[PBE] tetragonal TaVO₅ (I4mm, #107), under 4 GPa: computed VBM–CBM gap = 0.2 eV
[PBE] tetragonal LiMnF₄ (I4₁/amd, #141) (remark: not the ground state): magnetization M = 0.7 μB/atom